Simulation summary

When Zr₄Au₃In in P4/mmm, tetragonal is calculated with r²SCAN, the width of hyperbolic range is 0.00 eV and the mean interband ε2 from 800 to 2500 nm is 34.

We ran r²SCAN on BaSrNi₄Ge₂ in P-6m2, hexagonal and found that its width of hyperbolic range is 0.86 eV and its mean interband ε2 from 800 to 2500 nm is 10.

When Ag₅BrCl₅ in C2/m, monoclinic is calculated with r²SCAN, the width of hyperbolic range is 1.35 eV and the mean interband ε2 from 800 to 2500 nm is 3.2.

When Mg₂IrCu in P4/mmm, tetragonal is calculated with r²SCAN, the width of hyperbolic range is 0.00 eV and the mean interband ε2 from 800 to 2500 nm is 23.